YAuAgAl (F4̄3m, no. 216), on the lattice of YAuAgIn / r2SCAN-L / calculated band gap 0.0 eV
ordered KNa₀.₅Li₀.₅Se (P4̄m2, no. 115), on the lattice of K2NaLiS2 / LC-ωPBE / calculated band gap 8.8 eV
stannite Cu2HgSnSe4 (I-42m), +1.5% uniaxial strain along [110], other dimensions held / DFT-LDA / calculated band gap 0.0 eV [measured: unstrained Cu2HgSnSe4 (stannite, I-42m): band gap = 0.17 eV (300 K, direct)]
PtP₂ (C2/c, no. 15) / hybrid DFT (HSE06) / calculated band gap 0.6 eV
Pt₂CuIn (Pmmm, no. 47) / hybrid DFT (HSE06) / calculated band gap 0.0 eV
MgInBr₂Cl (P4/mmm, no. 123) / hybrid DFT (HSE06) / calculated band gap 3.6 eV
ordered Si₁.₅Ge₀.₅C (I4̄m2, no. 119) / N12 / calculated band gap 0.0 eV
MoNi₃Al₂ (P4/mmm, no. 123) / hybrid DFT (HSE06) / calculated band gap 0.0 eV